DFT results

RPBE run on coincidence interface of tetragonal MoSi2(110) with N-terminated WC-type TaN(0001), 4:9 lattice match, 0.1° rotation, strains of 2.8% and 2.5% in TaN (remark: the same calculation in r2SCAN missed its lab check; an idealized interface; the parted face is only metastable) finished: work of adhesion = 1.86 J m-2, ideal work of separation, with no transfer of interfacial atoms between the faces = 2.54 J m-2
DFT-PBEsol run on the bcc W(110) / CsCl-type NiAl(110) junction, listed from the bottom up, matched at 6:4 surface cells, strained by up to 2.2%, each crystal's close-packed rows turned from the last one's by 16° (remark: the same calculation in r2SCAN missed its lab check; an idealized interface) finished: W_adh, NiAl on W = 4.16 J m-2
r2SCAN+rVV10 run on coherent interface of W(001) with TiN(001), 1:1 lattice match, 0° rotation, strains of 5.9% and 5.9% in TiN (remark: the same calculation in r2SCAN missed its lab check; an idealized interface; the partner is strained, as a thick film wouldn't be; a lower structure may exist) finished: work of adhesion = 6.16 J m-2
RPBE run on Cu/TiN/Cu via interface, fcc Cu(111) on both sides, with 6 atomic planes of rock-salt TiN(001), stack listed bottom to top, 5:3:5 surface unit cells, maximum strain 2.3%, twist between close-packed rows of successive crystals 14° then 14°, leads aligned (remark: the same calculation in r2SCAN missed its lab check; an idealized interface) finished: work of adhesion between the TiN and the upper Cu = 0.71 J m-2
RPBE run on the bcc Mo(110) / C49 ZrSi2(001) junction, listed from the bottom up, matched at 12:3 surface cells, strained by up to 1.9%, each crystal's close-packed rows turned from the last one's by 17° (remark: the same calculation in r2SCAN missed its lab check; an idealized interface) finished: W_adh, ZrSi2 on Mo = 3.02 J m-2
RPBE run on C54 TiSi2(001) / 4 atomic planes of bcc Ta(110) / bcc Mo(110) junction, bottom crystal first, 6:15:16 matched surface cells, up to 4% strain, close-packed rows rotated 1° in the second crystal and 0° from those in the third, indexed with a < b < c (remark: the same calculation in r2SCAN missed its lab check; an idealized interface) finished: work of adhesion (between the lower TiSi2 and the Ta) = 3.58 J/m², W_ad of the Ta/upper Mo interface = 4.51 J m-2
RPBE run on coincidence interface of RuAl(110) with Ti-terminated TiN(111), 13:21 lattice match, 11.3° rotation, strains of 1.7% and -1.2% in TiN (remark: the same calculation in r2SCAN missed its lab check; an idealized interface) finished: work of adhesion = 4.02 J m-2
DFT-r2SCAN run on hcp Re(0001)/fcc Ir(111) interface, listed bottom to top, strain ≤ 0.7%, close-packed rows parallel (remark: this method missed its lab check; an idealized interface) finished: work of adhesion between lower Re and upper Ir = 6.11 J m-2
RPBE run on Cu/TaC/Cu via interface, fcc Cu(111) on both sides, with 4 atomic planes of rock-salt TaC(001), stack listed bottom to top, 9:5:9 surface unit cells, maximum strain 1.3%, twist between close-packed rows of successive crystals 16° then 16°, leads aligned (remark: the same calculation in r2SCAN missed its lab check; an idealized interface) finished: work of adhesion between the TaC and the upper Cu = 1.31 J m-2
DFT-r2SCAN run on the hcp Ru(0001) / 3 atomic planes of N-terminated rock-salt TiN(111) / hcp Ru(0001) junction, listed from the bottom up, matched at 9:7:9 surface cells, strained by up to 1.6%, each crystal's close-packed rows turned from the last one's by 19° then 19° (remark: this method missed its lab check; an idealized interface) finished: work of adhesion between the TiN and the upper Ru = 2.60 J m-2
RPBE run on the L12 Al3Sc(111) / CsCl-type IrAl(110) junction, listed from the bottom up, matched at 5:12 surface cells, strained by up to 1.8%, each crystal's close-packed rows turned from the last one's by 19° (remark: the same calculation in r2SCAN missed its lab check; an idealized interface; a layer is distorted or partly rebuilt) finished: W_ad (IrAl on Al3Sc) = 2.20 J m-2
DFT-PBEsol run on MnP-type NiSi(010) / 4 atomic planes of bcc Ta(110) / MnP-type NiSi(010) junction, written from the bottom layer up, lattice-matched with 3:11:3 surface cells, strains up to 1.1%, close-packed rows misoriented by 7° at the lower interface and 7° at the upper (remark: the same calculation in r2SCAN missed its lab check; an idealized interface; a lower structure may exist) finished: W_ad of the Ta/upper NiSi interface = 4.36 J m-2
DFT-r2SCAN run on hcp Ru(0001) / 7 atomic planes of N-terminated rock-salt TiN(111) / bcc Mo(110) junction, written from the bottom layer up, lattice-matched with 15:12:14 surface cells, strains up to 3.8%, close-packed rows misoriented by 19° at the lower interface and 0° at the upper (remark: this method missed its lab check; an idealized interface) finished: work of adhesion of the interface between the lower Ru and the TiN layer = 2.65 J m-2, work of adhesion between the TiN and the upper Mo = 4.53 J m-2
DFT-r2SCAN run on TiN(111) (B1, N-terminated)/Rh(111) (A1) heterojunction, written bottom/top, 7:9 surface unit cells matched, mismatch strain up to 0.9%, each crystal twisted by 19° from the previous one (close-packed rows) (remark: this method missed its lab check; an idealized interface; it has moments that may be an artifact) finished: adhesion energy of rhodium on TiN = 2.03 J m-2
RPBE run on hcp Ru(0001) / B32 LiAl(110) junction, written bottom/top, 14:3 surface unit cells matched, mismatch strain up to 2.2%, each crystal twisted by 4° from the previous one (close-packed rows) (remark: the same calculation in r2SCAN missed its lab check; an idealized interface; a lower structure may exist) finished: W_adh, LiAl on Ru = 2.80 J m-2
DFT-PBEsol run on the coincidence interface of tetragonal WSi2(110) with Si-terminated 3C-SiC(111), matched at 4:9 surface cells, rotated by 0.2°, SiC strained by -1.7% and -2.5% (remark: the same calculation in r2SCAN missed its lab check; an idealized interface) finished: work of adhesion = 3.92 J m-2
rev-vdW-DF2 run on fcc Ir(111) / one sheet of 2H-MoS2 / fcc Ir(111) junction, listed from the bottom up, matched at 4:3:4 surface cells, strained by up to 0.7%, each crystal's close-packed rows turned from the last one's by 30° then 30°, the two leads aligned, taking the sheet's zigzag rows (remark: the same calculation in r2SCAN missed its lab check; an idealized interface) finished: work of adhesion (between the 2H-MoS2 and the upper Ir) = 1.31 J/m²
RPBE run on coincidence interface of Rh(111) with N-terminated WC-type TaN(0001), 16:13 lattice match, 13.9° rotation, strains of 1.5% and 1.5% in TaN (remark: the same calculation in r2SCAN missed its lab check; an idealized interface; the parted face is only metastable) finished: work of adhesion = 1.61 J m-2
RPBE run on B20 CoSi(001) / 7 atomic planes of Ti-terminated rock-salt TiN(111) / B20 CoSi(001) junction, written from the bottom layer up, lattice-matched with 5:12:5 surface cells, strains up to 2.4%, close-packed rows misoriented by 7° at the lower interface and 7° at the upper (remark: the same calculation in r2SCAN missed its lab check; an idealized interface) finished: work of adhesion at the upper TiN/CoSi interface = 3.43 J m-2
RPBE run on the B20 CoSi(001) / 7 atomic planes of N-terminated rock-salt TaN(111) / B20 CoSi(001) junction, listed from the bottom up, matched at 5:12:5 surface cells, strained by up to 2.7%, each crystal's close-packed rows turned from the last one's by 7° then 7° (remark: the same calculation in r2SCAN missed its lab check; an idealized interface; a layer is distorted or partly rebuilt; a small or negative work is unsure; a lower structure may exist) finished: work of adhesion (between the lower CoSi and the TaN) = 0.08 J/m², work of adhesion at the upper TaN/CoSi interface = 0.99 J m-2
RPBE run on stack of fcc rhodium (111) topped by C40-phase VSi2 (0001), layers bottom-up, 3:1 surface cells, max. strain 1.4%, close-packed directions parallel (remark: the same calculation in r2SCAN missed its lab check; an idealized interface) finished: W_adh, VSi2 on Rh = 4.24 J m-2
RPBE run on the coincidence interface of RuAl(110) with Si-terminated 3C-SiC(111), matched at 13:20 surface cells, rotated by 16.1°, SiC strained by 0.8% and -1.3% (remark: the same calculation in r2SCAN missed its lab check; an idealized interface; its electronic or magnetic state is unsure) finished: work of adhesion = 3.31 J m-2
DFT-r2SCAN run on C49 ZrSi2(001) / 7 atomic planes of N-terminated rock-salt TiN(111) / C49 ZrSi2(001) junction, written from the bottom layer up, lattice-matched with 4:15:4 surface cells, strains up to 3.8%, close-packed rows misoriented by 5° at the lower interface and 5° at the upper (remark: this method missed its lab check; an idealized interface; a lower structure may exist) finished: work of adhesion at the upper TiN/ZrSi2 interface = 2.76 J m-2
DFT-r2SCAN run on the bcc W(110) / 4 atomic planes of hcp Ti(0001) / fcc Cu(111) junction, listed from the bottom up, matched at 10:9:12 surface cells, strained by up to 2.2%, each crystal's close-packed rows turned from the last one's by 0° then 29° (remark: this method missed its lab check; an idealized interface) finished: work of adhesion (between the lower W and the Ti) = 5.02 J/m², W_ad of the Ti/upper Cu interface = 3.30 J m-2
DFT-r2SCAN run on the fcc Ir(111) / 4 atomic planes of bcc W(110) / fcc Ir(111) junction, listed from the bottom up, matched at 15:14:15 surface cells, strained by up to 1.8%, each crystal's close-packed rows turned from the last one's by 11° then 11°, the two leads aligned (remark: this method missed its lab check; an idealized interface) finished: W_ad of the W/upper Ir interface = 5.50 J m-2
vdW-DF-cx run on fcc Cu(111) / one sheet of 2H-MoS2 / fcc Cu(111) junction, listed from the bottom up, matched at 19:12:19 surface cells, strained by up to 0.1%, each crystal's close-packed rows turned from the last one's by 7° then 7°, the two leads twinned, taking the sheet's zigzag rows (remark: the same calculation in r2SCAN missed its lab check; an idealized interface) finished: work of adhesion (between the 2H-MoS2 and the upper Cu) = 1.01 J/m²
DFT-r2SCAN run on MnP-type PtSi(010) / NaCl-type TiN(111) (7 atomic planes, N-terminated) / MnP-type PtSi(010) junction, written from the bottom layer up, lattice-matched with 3:13:3 surface cells, strains up to 2.8%, close-packed rows misoriented by 1° at the lower interface and 1° at the upper (remark: this method missed its lab check; an idealized interface; a lower structure may exist) finished: work of adhesion at the upper TiN/PtSi interface = 2.20 J m-2
RPBE run on Al-terminated θ-CuAl2(110) / C54 TiSi2(001) junction, listed from the bottom up, strained by up to 1.4%, each crystal's close-packed rows turned from the last one's by 1°, with a the shortest axis and c the longest (remark: the same calculation in r2SCAN missed its lab check; an idealized interface; a lower structure may exist) finished: W_ad (TiSi2 on CuAl2) = 2.04 J m-2
DFT-PBEsol run on stack of fcc copper (111) topped by B20-phase CoSi (001), written bottom/top, 14:4 surface unit cells matched, mismatch strain up to 0.5%, each crystal twisted by 8° from the previous one (close-packed rows) (remark: the same calculation in r2SCAN missed its lab check; an idealized interface) finished: W_adh, CoSi on Cu = 3.01 J m-2
r2SCAN+rVV10 run on the bcc Mo(110) / one sheet of graphene / CsCl-type NiAl(110) junction, listed from the bottom up, matched at 19:26:12 surface cells, strained by up to 2.5%, each crystal's close-packed rows turned from the last one's by 5° then 8°, taking the sheet's zigzag rows (remark: the same calculation in r2SCAN missed its lab check; an idealized interface) finished: work of adhesion (between the lower Mo and the graphene) = 1.23 J/m², work of adhesion (between the graphene and the upper NiAl) = 0.53 J/m²
DFT-r2SCAN run on coincidence interface of Al3Sc(111) with two sheets of graphene, near-coincidence match of 3:16 surface cells, in-plane rotation 30°, misfit accommodated by straining graphene 1.8% and 1.8% (remark: this method missed its lab check; an idealized interface) finished: work of adhesion = 0.07 J m-2
DFT-r2SCAN run on heterostructure of two (110)-oriented body-centered cubic molybdenum leads separated by 4 atomic planes of (001)-oriented TaC in the rock-salt structure, written from the bottom layer up, lattice-matched with 7:5:7 surface cells, strains up to 0.8%, close-packed rows misoriented by 9° at the lower interface and 9° at the upper (remark: this method missed its lab check; an idealized interface) finished: work of adhesion between the TaC and the upper Mo = 3.31 J m-2